Simulation summary

We ran RPBE//rev-vdW-DF2 on splitting of CH3C(CH2)CHC(CH2)(CH3)O* into co-products CH3C(CH)CH2* and CH3C(CH2)O* on the (10-15) face of ruthenium (remark: not checked against measurements) and found that its energy of reaction with all species adsorbed separately is -0.92 eV.

We ran r2SCAN+rVV10//rev-vdW-DF2 on the bond-breaking step CH3OH* → CH2OH* + hydrogen adatom on molybdenum (110) with a preadsorbed CH2CHCH2 density of 2.7 nm⁻² (1.12 nm² of surface per periodic cell) (remark: not checked against measurements) and found that its energy of reaction with all species adsorbed separately is -0.49 eV.